Relaxed structures from a DFT study of these cases:
- a Ga dangling bond (backed by three N) with Zn in place of the Ga near the interface of SiO2 on the polar faces of Al0.25Ga0.75N
- a Ga dangling bond (backed by three N) near the interface of SiO2 on the polar faces of Al0.25Ga0.75N

They can include metastable forms and reference structures, such as a clean host or a free molecule. Learned potentials proposed many of the starting structures, and made any amorphous part.

A periodic cell (Al20Ga58H5N75O73Si33Zn), relaxed in HSE06:
265
Lattice="11.4786 0 0 -0.4415 11.4701 0 0.8757 -0.6175 24.9292" pbc="T T T"
N 8.499 7.179 0.494
N 2.306 8.837 0.457
N 4.627 11.066 0.6
N 9.409 4.158 0.697
N 3.3 5.715 0.733
N 0.168 6.444 0.722
N 5.427 7.934 0.701
N 6.244 4.893 0.755
N 1.889 0.415 0.878
N 10.377 1.134 0.941
N 7.229 1.905 0.88
N 1.04 3.393 0.863
N 10.762 9.565 0.853
N 7.789 10.322 0.856
N 4.139 2.694 0.963
Ga 10.3 7.713 1.241
Ga 4.098 9.301 1.225
Ga 3.751 0.849 1.327
Ga 8.034 5.408 1.257
Ga 1.928 7.033 1.279
Ga 7.225 8.512 1.314
Al 1.06 10.065 1.289
Ga 6.798 0.085 1.359
Ga 9.018 2.394 1.417
Ga 2.793 3.973 1.438
Ga 11.16 4.698 1.352
Al 5.024 6.173 1.385
Al 9.493 10.856 1.444
Al 0.598 1.655 1.468
Ga 5.913 3.171 1.511
N 8.043 5.452 3.246
N 10.281 7.722 3.218
N 4.114 9.23 3.225
N 1.11 9.985 3.206
N 6.782 0.09 3.308
N 3.734 0.859 3.297
N 0.634 1.647 3.33
N 11.178 4.692 3.296
N 5.013 6.221 3.285
N 1.98 7.015 3.265
N 7.167 8.486 3.261
N 9.452 10.796 3.316
N 8.982 2.408 3.358
N 5.916 3.208 3.421
N 2.815 4 3.37
Ga 1.957 0.33 3.88
Ga 10.332 1.126 3.932
Ga 9.399 4.213 3.931
Al 6.328 4.979 3.924
Al 3.269 5.751 3.918
Ga 0.171 6.484 3.881
Ga 8.521 7.224 3.898
Al 5.431 7.991 3.868
Al 2.392 8.762 3.887
Ga 10.79 9.502 3.865
Ga 7.667 10.276 3.918
Ga 4.582 11.022 3.922
Ga 7.218 1.875 3.972
Ga 4.128 2.66 3.957
Ga 1.039 3.44 3.955
N 1.945 0.343 5.824
N 6.336 4.978 5.817
N 3.241 5.757 5.821
N 8.533 7.25 5.849
N 5.425 8.03 5.778
N 2.413 8.742 5.812
N 10.783 9.514 5.812
N 10.328 1.114 5.866
N 7.201 1.841 5.905
N 4.12 2.655 5.896
N 1.005 3.447 5.887
N 9.451 4.218 5.876
N 0.194 6.454 5.854
N 7.632 10.311 5.874
N 4.607 11.01 5.885
Al 1.935 6.986 6.423
Al 4.152 9.256 6.449
Ga 9.44 10.782 6.447
Al 6.775 0.089 6.483
Ga 3.706 0.841 6.476
Ga 0.625 1.624 6.472
Ga 8.992 2.4 6.458
Ga 5.909 3.191 6.484
Ga 2.787 3.963 6.474
Al 11.193 4.699 6.458
Ga 8.09 5.468 6.517
Ga 5.022 6.252 6.499
Ga 10.312 7.745 6.462
Ga 7.184 8.51 6.495
Ga 1.063 10.034 6.452
N 11.192 4.669 8.343
N 1.938 6.967 8.324
N 6.771 0.109 8.378
N 3.68 0.88 8.427
N 0.656 1.577 8.415
N 8.991 2.386 8.375
N 5.884 3.231 8.434
N 2.819 3.924 8.419
N 10.288 7.77 8.408
N 4.189 9.231 8.361
N 1.073 10.096 8.415
N 9.447 10.766 8.383
N 8.047 5.448 8.468
N 5.077 6.252 8.49
N 7.146 8.484 8.459
Al 4.141 2.667 8.931
Ga 0.129 6.464 8.944
Ga 2.39 8.767 8.91
Al 1.963 0.37 9.04
Ga 10.317 1.099 8.971
Ga 7.221 1.911 9.019
Ga 9.424 4.168 9.02
Ga 3.293 5.71 9.031
Ga 7.667 10.284 8.999
Ga 4.572 11.04 9.019
Ga 1.022 3.383 9.05
Al 6.333 4.954 9.131
Ga 8.524 7.243 9.104
Al 5.437 8.012 9.148
Ga 10.786 9.537 9.072
N 4.155 2.679 10.763
N 2.363 8.705 10.842
N 10.304 1.105 10.873
N 9.436 4.11 10.928
N 0.169 6.486 10.868
N 7.702 10.291 10.916
N 1.996 0.387 10.989
N 7.279 1.91 10.966
N 0.946 3.284 11.011
N 3.242 5.797 11.022
N 8.544 7.247 11.045
N 4.544 11.013 11.007
N 6.328 4.933 11.089
N 5.363 8.088 11.137
N 10.834 9.577 11.072
Al 1.885 6.972 11.18
Zn 2.758 3.921 11.341
Ga 6.802 0.114 11.511
Ga 3.809 0.985 11.47
Al 9.039 2.368 11.543
Ga 11.201 4.672 11.533
Ga 9.438 10.826 11.531
Al 0.547 1.526 11.558
Ga 5.847 3.077 11.566
Al 3.952 9.331 11.645
Ga 1.181 10.054 11.559
Ga 8.167 5.409 11.656
Ga 10.341 7.738 11.734
Ga 7.228 8.547 11.683
Ga 4.995 6.228 11.787
O 5.09 2.004 13.025
O 2.687 9.724 13.103
O 11.717 0.922 13.172
O 9.334 2.138 13.235
O 6.933 -0.056 13.283
O 11.381 5.143 13.272
H 10.548 7.85 13.254
O 8.69 5.254 13.376
O 7.514 8.931 13.454
O 4.992 6.052 13.616
O 9.075 11.044 13.729
Si 10.301 1.075 13.945
Si 7.489 10.424 14.033
Si 10.073 5.237 14.191
Si 5.185 2.279 14.63
O 3.274 7.694 14.642
Si 3 9.273 14.68
O 6.351 3.42 14.802
Si 4.127 6.343 14.939
O 4.379 10.048 14.924
O 3.678 2.729 15.046
O 2.961 5.209 15.118
O 10.149 4.005 15.229
O 10.074 6.549 15.177
O 10.629 1.456 15.479
O 5.556 1.026 15.566
O 6.908 10.505 15.554
O 1.14 3.236 15.688
Si 2.669 3.758 15.776
O 1.87 9.537 15.809
O 7.734 5.578 15.903
Si 5.359 10.929 15.854
Si 11.052 2.947 16.008
Si 7.111 4.063 16.087
O 5.001 6.516 16.332
Si 8.929 6.658 16.291
O 8.62 8.254 16.529
O 10.907 9.638 16.647
O 8.134 2.996 16.737
O 5.936 4.247 17.189
Si 0.957 9.381 17.155
O 3.015 3.841 17.327
Si 9.461 9.379 17.353
O 4.896 10.568 17.35
O 10.613 3.04 17.576
O 8.604 10.731 17.635
Si 5.576 5.745 17.676
O 9.45 6.167 17.744
O 1.07 7.927 17.909
Si 9.058 2.953 18.077
O 1.423 10.526 18.224
O 6.905 6.277 18.492
Si 3.124 4.605 18.725
O 4.383 5.627 18.75
O 9.866 8.899 18.849
O 8.864 1.577 18.876
O 1.813 5.525 18.95
Si 8.414 5.769 18.923
Si 4.931 10.995 18.906
Si 8.467 0.025 18.964
O 4.486 0.871 19.11
O 8.567 4.156 19.061
O 6.897 -0.093 19.184
Si 1.372 7.049 19.266
Si 1.681 -0.396 19.753
O 3.364 3.399 19.756
O 4.442 9.71 19.786
O 2.104 1.147 19.97
O 2.604 7.781 20.007
Si 3.582 1.834 20.066
Si 9.95 9.829 20.182
O 11.186 10.855 20.173
O 8.897 6.483 20.283
O 11.568 6.874 20.262
O 8.66 10.777 20.271
Si 3.263 9.078 20.709
O 2.131 10.226 20.794
Si 10.178 7.114 21.049
O 10.042 8.706 21.317
O 4.347 1.899 21.483
O 5.788 -0.247 22.103
O 3.637 8.641 22.232
Si 5.245 1.172 22.591
O 10.09 6.459 22.559
O 5.364 4.21 23.236
O 6.145 8.643 23.183
O 11.482 4.294 23.299
O 1.563 7.317 23.268
O 10.219 1.926 23.392
O 6.438 1.953 23.367
O 8.788 4.106 23.401
O 2.768 4.708 23.358
O 7.402 6.262 23.41
O 1.554 0.873 23.521
Ga 6.025 10.384 23.537
O 8.211 -0.562 23.59
O 4.682 6.62 23.563
O 8.737 8.333 23.579
Si 2.714 8.377 23.559
O 10.342 10.35 23.641
O 4.128 0.678 23.735
Ga 7.025 3.723 23.733
Ga 1.206 5.574 23.697
Si 8.959 6.748 23.683
O 2.04 9.868 23.682
Si 10.219 3.468 23.81
Ga 11.287 0.593 23.891
Si 4.216 5.083 23.862
Si 6.156 7.241 23.855
Si 2.731 -0.05 24.049
Si 8.871 9.856 24.018
H 8.07 1.258 24.786
H 1.943 2.757 24.769
H 11.584 9.046 24.763
H 5.105 2.111 24.88
